DFT results

When Li8PbO6 (R-3) is calculated with GGA-PBE, the computed minimum direct band gap is 2.087 eV.
We ran DFT-LDA on ZnGeO2 (P4mm) (under 1 GPa) and found that its computed minimum direct band gap is 1.784 eV.
When Bi2ScAlO6 (P4/mmm) (under 6 GPa) is calculated with PBE0, the computed minimum direct band gap is 2.858 eV.
When CsBa2AsCl2 (P-6m2) (+2.25% uniaxial strain along [11-20]) is calculated with revPBE, the computed minimum direct band gap is 1.213 eV.
We ran GGA-PBEsol on LaSc2S4Cl (P4/mmm) and found that its computed minimum direct band gap is 0.681 eV.
We ran HSEsol on Cu2O (Pn-3m) and found that its computed minimum direct band gap is 2.075 eV. When it is measured, the band gap is 2.2 eV (direct).
When ScZnInO4 (R3m) (uniaxial [11-20] strain of -2.4%, laterally clamped) is calculated with r2SCAN+rVV10, the computed minimum direct band gap is 2.346 eV.
When CdS (P63/mmc) ([11-20] axis strained uniaxially by +2%) is calculated with GW (G0W0 from PBE), the computed minimum direct band gap is 1.382 eV. Measurements on unstrained CdS (greenockite, P63mc) find a band gap of 2.4 eV.
When marcasite-type OsP2 (Pnnm) (+2% uniaxial strain along [100]) is calculated with HSE06 hybrid DFT, the computed minimum direct band gap is 1.815 eV.
We ran revTPSS on CsLiTaNbO6 (R3m) and found that its computed minimum direct band gap is 2.900 eV.
We ran GW (G0W0 from PBE) on t-ZrO2 and found that its computed minimum direct band gap is 5.680 eV. When ZrO2 (tetragonal, P42/nmc) is measured, the smallest direct gap is 5.87 eV (film, nanostructure, 5 nm layers in Al2O3 nanolaminate, Al2O3 absorption subtracted, optical transmission and reflection).
When ScAlBi2 (R3m) (on the lattice of ScAlSb2) is calculated with rSCAN, the computed minimum direct band gap is 1.118 eV.